First-principles data

monoclinic InGaO$_{3}$ (C2/m)
functional: PBE
remark: doubtful
hole effective mass (harmonic mean over directions): 4.325 m_0

Pb$_{4}$Zr$_{2}$Sb$_{2}$O$_{13}$ (Imm2), at a pressure of 9 GPa
functional: GLLB-SC
hole effective mass (harmonic mean over directions): 1.126 m_0

disodium oxide (Pn$\bar{3}$m)
functional: PBEsol
hole effective mass (harmonic mean over directions): 0.809 m_0

InAlN2 (P3m1)
functional: PBE
hole effective mass (harmonic mean over directions): 0.496 m_0

bismuth cobalt aluminum oxide Bi$_{2}$CoAlO$_{6}$ (R3)
functional: r2SCAN
remark: doubtful
hole effective mass (harmonic mean over directions): 1.726 m_0

cubic rubidium lead triiodide
functional: PBE
hole effective mass (harmonic mean over directions): 0.152 m_0

B$_{2}$NP (P3m1)
functional: r2SCAN+rVV10
hole effective mass (harmonic mean over directions): 0.305 m_0

cubic perovskite PbSnO3 (Pm-3m)
functional: revTPSS
remark: doubtful
hole effective mass (harmonic mean over directions): 1.394 m_0

strontium aluminum zirconium oxide SrAl$_{2}$ZrO$_{6}$ (R32), at a pressure of 4 GPa
functional: PBE
remark: doubtful
hole effective mass (harmonic mean over directions): 1.944 m_0

LiInO2 (R-3m)
functional: PBEsol
remark: doubtful
hole effective mass (harmonic mean over directions): 1.207 m_0

beta-silicon nitride (P6$_{3}$/m), [1$\bar{1}$00], [11$\bar{2}$0] shear strain component = +4.5%
functional: GFN1-xTB (tight binding)
hole effective mass (harmonic mean over directions): 1.710 m_0
E$_{strained}$ − E$_{unstrained}$: 5.716 meV atom⁻¹
tangential stress: 3.579 GPa

GaAl4Sb5 (Cm), -1.2% biaxial strain in the (100) plane
functional: LDA
hole effective mass (harmonic mean over directions): 0.132 m_0

Cd$_{3}$In$_{2}$GeO$_{8}$ (Cm)
functional: r2SCAN
hole effective mass (harmonic mean over directions): 3.616 m_0

ordered WSe$_{1.25}$Te$_{0.75}$ (P3m1), uniaxially strained by -1.5% along [1$\bar{1}$00]
functional: PBE+D3(BJ)
remark: doubtful
hole effective mass (harmonic mean over directions): 1.069 m_0

titanium orthosilicate (P$\bar{3}$m1)
functional: PBEsol
hole effective mass (harmonic mean over directions): 1.130 m_0
isotropic shear modulus μ (Hill approximation): 29.46 GPa
Young's modulus (Voigt–Reuss–Hill average): 81.43 GPa
C$_{11}$: 150.4 GPa
C$_{12}$: 86.39 GPa

rock-salt lithium chloride, +0.8% (110) biaxial strain
functional: PBEsol
remark: doubtful
hole effective mass (harmonic mean over directions): 1.108 m_0